optB88-vdW//rev-vdW-DF2 predicts that the reaction MoH2(EtCp)2* → MoH2(cyclo[C(CH2CH2)CHCHCHCH])(EtCp)* + H* on Mo(110) (remark: the same calculation in rev-vdW-DF2 missed its lab check; it probably has a faster way to split) has a forward barrier E_a,fwd, referenced to the adsorbed reactant of 0.79 eV and a transition-state energy relative to the gas-phase reactant of -3.80 eV. rev-vdW-DF2 gives *BHBr₂ → *BBr₂ + *H over W(110) (remark: this method missed its lab check) a forward barrier E_a,fwd, referenced to the adsorbed reactant of 0.50 eV and a transition-state energy relative to the gas-phase reactant of -2.32 eV. optB88-vdW//rev-vdW-DF2 predicts that the bond-breaking step that turns adsorbed CNH₂ into adsorbed CNH plus hydrogen adatom on Al/Sc-terminated Al₃Sc(111) (remark: the same calculation in rev-vdW-DF2 missed its lab check) has a forward barrier E_a,fwd, referenced to the adsorbed reactant of 1.16 eV. rev-vdW-DF2 predicts that BCl* → B* + Cl* on Cu(111) (remark: this method missed its lab check) has a forward barrier E_a,fwd, referenced to the adsorbed reactant of 1.59 eV. optB88-vdW//rev-vdW-DF2 predicts that the dissociation of adsorbed CH₃OH into adsorbed CH₂OH and H on Ni/Si-terminated NiSi(010) (b < a < c setting) (remark: the same calculation in rev-vdW-DF2 missed its lab check) has a forward barrier E_a,fwd, referenced to the adsorbed reactant of 1.38 eV and a transition-state energy relative to the gas-phase reactant of 0.53 eV. RPBE//rev-vdW-DF2 predicts that *CH₂CH(CH₂)O → *CH₂CH(CH)O + *H over Ir(211) has a forward barrier E_a,fwd, referenced to the adsorbed reactant of 1.19 eV. optB88-vdW//rev-vdW-DF2 gives the surface reaction CHNH* → CNH* + H* on the Si-terminated MnP-type RhSi(011) surface (axes b < a < c) (remark: the same calculation in rev-vdW-DF2 missed its lab check) a forward barrier E_a,fwd, referenced to the adsorbed reactant of 1.24 eV. RPBE//rev-vdW-DF2 gives dissociation of adsorbed SiClI into SiCl* and I* on Si-terminated t-WSi₂(112) (tetragonal) (remark: the saddle is mainly another motion than the bond's breaking) a forward barrier E_a,fwd, referenced to the adsorbed reactant of 0.08 eV. rev-vdW-DF2 predicts that dissociation of adsorbed CH₃OH into adsorbed CH₂OH and an adsorbed H atom on Al-terminated γ-TiAl(110) (remark: this method missed its lab check) has a forward barrier E_a,fwd, referenced to the adsorbed reactant of 1.61 eV and a transition-state energy relative to the gas-phase reactant of 0.90 eV. optB88-vdW//rev-vdW-DF2 predicts that SiH₂N(CH₃)₂* → N(CH₃)₂* + SiH₂* on Co/Si-terminated CoSi(100) (remark: the same calculation in rev-vdW-DF2 missed its lab check; further bonds break past the saddle) has a forward barrier E_a,fwd, referenced to the adsorbed reactant of 1.30 eV. optB88-vdW//rev-vdW-DF2 gives the reaction SiClN(CH3)2* → SiN(CH3)2* + Cl* on Si-terminated C49-TiSi2(021) (axes a < c < b) (remark: the same calculation in rev-vdW-DF2 missed its lab check) a forward barrier E_a,fwd, referenced to the adsorbed reactant of 0.55 eV. RPBE//rev-vdW-DF2 gives cleavage of chlorine from surface-bound Ta(CH₃)Cl₂, with Ta(CH₃)Cl and Cl both staying adsorbed, on TaSi₂(101̄2) terminated by silicon (remark: the surface itself rearranges) a forward barrier E_a,fwd, referenced to the adsorbed reactant of 0.41 eV.